## rhombohedral Ba2LaTaO6 (R-3), O-site P (PO), 1 of 18 replaced
PBEsol results
remark: doubtful: the cell isn't fully relaxed
total magnetic moment per cell: 0.496 μ_B
max. atomic spin moment m_s: 0.235 μ_B